Computed values

La7RuPt2 in Cmc21
functional: DFT (PBEsol)
net magnetic moment: 0.00 μB/atom

ScF<sub>3</sub> in Pnma, orthorhombic
functional: r2SCAN meta-GGA
net magnetic moment: 0.00 μB/atom

ZnLi<sub>4</sub>N<sub>2</sub> in R-3m, rhombohedral
functional: r2SCAN meta-GGA
net magnetic moment: 0.00 μB/atom

KSm2CuSe4 in Cmcm
functional: r2SCAN meta-GGA
remark: 4f moments left out
net magnetic moment: 0.00 μB/atom